Simulation summary

## methyl-functionalized amorphous SiO2 (model of SiOCH) with 2.8 Si-CH3/nm² and 1.4 OH/nm², full inhibitor layer of butyltrihydroxysilane (bound by Si(nBu)(OH)3 → SiC4H11O3* + H*, opening a bond of the surface), A = 1.45 nm², θ = 2.8 molecules nm⁻²
HSE06-D3(BJ)//r2SCAN+rVV10 results
remark: r2SCAN+rVV10 missed its lab check on layers' densities and losses; one patch of a glass that a learned potential made; the slab may have a lower form
average ΔE of reaction per molecule: -1.70 eV
energy change on re-adsorption of the most loosely bound inhibitor molecule: -1.63 eV